Calculated properties

Cd2Zn2SeTe3 (space group Pmm2) by PET-OMat-S+D3(BJ) (machine-learned potential) → arithmetic mean of the Voigt and Reuss shear moduli 17.34 GPa, Hill-averaged Young's modulus 46.19 GPa, highest phonon frequency at q = 0 for the cell used in the calculation 187.4 cm⁻¹, energy relative to the ordered Fmm2 structure 2.490 meV/atom, ν_H 0.332, longitudinal wave speed c_L in a polycrystal 3.481 km/s
TiNiAgAl (space group F-43m) by HSE → minimum optical phonon frequency ω_min at the Γ point (imaginary modes negative) 163.2 cm⁻¹